First-principles data

In-Ga-Zn oxide (amorphous, 3:1:1 metal atomic ratio), O atom (neighbours Ga at 1.91 Å (which has 4 O), In at 2.16 Å (5 O), In at 2.18 Å (6 O), In at 2.33 Å (6 O); 2.5 Å from the defect) at an O vacancy (charge 0; the missing O was bonded to 3 In and 1 Ga; nearest metals In at 2.1 Å, In at 2.1 Å, Ga at 2.2 Å, In at 2.4 Å and In at 2.6 Å), 1 eV broadening, energy scale calibrated to ZnO's measured peak by LAK with a full core hole on r2SCAN geometries (remark: not checked against measurements; a learned potential made the glass; it may ionize in a larger cell) -> peak cross-section of the O K-edge absorption (1st of 4 peaks) 1.01 Mb, peak cross-section of the O K-edge absorption (2nd of 4 peaks) 0.79 Mb, peak cross-section of the O K-edge absorption (3rd of 4 peaks) 0.64 Mb, peak cross-section of the O K-edge absorption (4th of 4 peaks) 0.37 Mb
AlH2(Me-amd)* on Rh(111), Me-amd: N,N'-dimethylacetamidinate by RPBE//rev-vdW-DF2 (remark: the same calculation in rev-vdW-DF2 missed its lab check on binding energies; a bond is so stretched that an adsorbate may be little more than its pieces; some starts fell apart, so it may be short-lived) -> harmonic free energy of adsorption at 10 Pa (200 °C) -1.34 eV, harmonic free energy of adsorption at 10 Pa (300 °C) -1.08 eV, harmonic free energy of adsorption at 10 Pa (400 °C) -0.83 eV
Mo(110) with one threefold-site O atom per two top-layer Mo atoms (2×1 periodicity), N atom (bonded to 5 Mo of the surface) of reacted NF3 (split into N (on Mo) and 3 × F (on Mo)), coverage 0.89 per nm² by RPBE ΔSCF on r2SCAN+rVV10 geometries (remark: not checked against measurements; other products may be lower) -> core-level N 1s binding-energy shift (relative to N bonded to 3 F in gaseous NF3, after adding the adsorbate-free surface's work function) -11.55 eV
a-SiO2 with an OH site density of 4.1 sites/nm², reaction O-H* + MoO2Cl2 → O-MoO2Cl* + HCl at a full inhibitor layer of pivalic acid (bound by tBuCOOH + OH* → C5H9O2* + H2O; 2.8 per nm²), 1.45 nm² cell, gas at 10 Pa by transition-state theory on rev-vdW-DF2//r2SCAN+rVV10 (remark: not checked against measurements; one patch of a glass that a learned potential made; the slab has a lower form; with estimated vibrations) -> log10 of the net rate per site in s⁻¹, ignoring competing reactions (250 °C) -2.8, log10 of the net rate per site in s⁻¹, ignoring competing reactions (400 °C) -2.4, log10 of the net rate per site in s⁻¹, ignoring competing reactions (550 °C) -2.0
the reaction Ta(N(CH3)2)3(NH2)* → Ta(N(CH3)2)3* + NH2* on N-terminated ε-TaN(10-11) by rev-vdW-DF2 (remark: this method missed its lab check; a much lower path may exist) -> activation barrier from the adsorbed reactant 1.31 eV
amorphous Al2O3 with an amorphous HfO2 overlayer, O atom (bonded to 1 H at 1.00 Å and 3 Hf at 2.14 to 2.34 Å; bonded to the added H; 4.2 Å into the amorphous HfO2 from the interface) at interstitial H (charge +1; 4.7 Å into the amorphous HfO2 from the interface) in a stack by r2SCAN ΔSCF on HSE06 geometries (remark: atoms' shifts narrowly missed their lab check; one small model of the interface) -> core-level O 1s binding-energy shift (relative to the same atom without the defect) 1.88 eV
As2Se3 (C2/m), S on Se's site, on the 4i site with 3 As neighbours at a mean 2.64 Å, with the pure elements as reservoirs by r2SCAN+rVV10 with HSE06 band edges (remark: not checked against measurements) -> formation energy with Fermi level in mid gap -0.02 eV, most stable charge with Fermi level in mid gap 0.00 e
gas-phase reaction SnI4 + NH3 → SnI3(NH2) + HI by transition-state theory on ωB97M(2)//ωB97M-V (remark: not checked against measurements; the saddle lies below the separated products; the barrier from the reactants' complex may be much higher) -> log10 of the rate per molecule in s⁻¹ under 100 Pa of the co-reactant (200 °C) -6.3, log10 of the rate per molecule in s⁻¹ under 100 Pa of the co-reactant (300 °C) -4.6, log10 of the rate per molecule in s⁻¹ under 100 Pa of the co-reactant (400 °C) -3.4
H-Si(110) surface with each top Si atom singly terminated, etch step (*Si)(*SiH)2SiCl + HCl(g) → (*SiH)2SiCl2 + *SiH (HCl breaking the Si-Si back bond), 1.25 nm² cell by HSE06-D3(BJ)//r2SCAN+rVV10 (remark: r2SCAN+rVV10 missed its lab check on barriers) -> activation barrier (from the adsorbed state) 2.28 eV, transition-state energy (relative to the separated reactants) 2.07 eV, reverse barrier 2.43 eV
the third transition state in the aqueous cleavage of the Si-Si bond of Si(SiH3)F2-SiH3 (a cluster model of silicon) by NH3, 3 further explicit waters, etchant at 1 mol/L, associative path; at this point: 2 H transfers by B3LYP-D4/C-PCM -> Si-Si distance (bond to the leaving group) 5.344 Å, magnitude of the imaginary frequency 745 cm-1
gas-phase reaction Ru(cyclo[CHCHCHCHN])(EtCp) + Si(NH2)4 → Ru(NHSi(NH2)3)(EtCp) + cyclo[CHCHCHCHNH], second reactant: a molecular model of an amino group; surface modeled: silicon nitride by r2SCAN-D4//ωB97X-D3(BJ) (remark: not checked against measurements; the saddle lies below the separated products; another of the model's groups binds in the highest saddle, which may lie too low) -> activation enthalpy at 298 K (from separated reactants, singlet path) 81.4 kJ/mol
an isolated pair of neutral Zr and Ag atoms, lowest electronic state found, spin-unrestricted by scalar-relativistic r2SCAN -> expectation value of S² (0.7 Å apart) 3.79, expectation value of S² (0.8 Å apart) 3.79, expectation value of S² (0.9 Å apart) 3.79, expectation value of S² (1 Å apart) 3.79, expectation value of S² (1.1 Å apart) 3.78, expectation value of S² (1.2 Å apart) 3.78
reaction Co(acac)* + O* → Co(CH3C(O)CHC(CH2)O)* + OH* on Co(0001), acac: acetylacetonate by rev-vdW-DF2 (remark: this method puts whole depositions too far uphill) -> reaction energy (each species adsorbed separately) -0.09 eV
clean W(110) surface, bis(ethylbenzene)molybdenum adsorbed on a full inhibitor layer of pyridine (bound by pyridine → C5H4N* + ½ H2; 4.7 per nm²), less one molecule per cell,, 1.48 nm² cell by r2SCAN+rVV10 -> shortest distance from the molecule's H to an inhibitor's H 2.19 Å, height of the precursor's Mo above the undisturbed layer's top heavy atom 2.6 Å, net Bader charge of the adsorbed molecule 0.07 e
the gas-phase dissociative ionization e⁻ + ReOCl3 → ReCl3⁺ + O + 2 e⁻ by B2GP-PLYP-D3(BJ)//ωB97X-D3(BJ) (remark: not checked against measurements) -> thermochemical threshold energy at 0 K 14.73 eV
gas-phase dissociation HfCp(OMe)2 → Hf(OMe)2 + Cp by r2SCAN-D4//ωB97X-D3(BJ) (remark: not checked against measurements) -> bond dissociation energy at 0 K 4.51 eV